First-principles data

* orthorhombic titanium disilicide (TiSi2) [Fddd, no. 70], indium on the silicon site, with a the shortest axis and c the longest: RPBE (remark: not checked against measurements) formation energy relative to the most stable In site in the extreme Ti-rich limit, where a native defect has zero formation energy 0.00 eV, formation energy relative to the most stable In site in the extreme Si-rich limit, where a native defect has zero formation energy 1.95 eV, E_f − E_f,min for In sites at mid-range chemical potentials 0.00 eV